Simulation summary

LAK on r2SCAN geometries run on amorphous mixed oxide of indium, gallium and zinc in the atomic proportions 2:1:3, H atom (neighbours Ga at 1.55 Å (which has 3 O), Zn at 1.89 Å (4 O); nearest O at 2.47 and 2.64 Å) at interstitial H (charge -1; as H on metal; nearest metals Ga at 1.6 Å, Zn at 1.9 Å, Zn at 3.1 Å, In at 3.2 Å and In at 3.3 Å) (remark: such values missed their lab check, which had only other elements; a learned potential made the glass; usually not the lowest form at this charge; includes a lasting rearrangement of the glass) finished: ²H quadrupole coupling constant C_Q = 0.097 MHz, asymmetry parameter of the nuclear quadrupole interaction = 0.07
HSE06-D3(BJ)//r2SCAN+rVV10 run on bare Cu2O(111), etch step *Cu + *OH + HCl(g) → *Cu-Cl + H2O(g) (HCl turning OH into H2O; once the site has reacted with 1 HCl), 1.24 nm² cell (remark: other bonds change too; the surface is metastable, as it has a lower form) finished: calculated electronic band gap of the thin slab model at the end of the step, including surface states, with any evolved gas removed = 1.01 eV, highest occupied energy level of the slab relative to vacuum after the reaction step and removal of any gaseous product = -6.01 eV, lowest unoccupied energy level of the slab relative to vacuum after the reaction step and removal of any gaseous product = -5.00 eV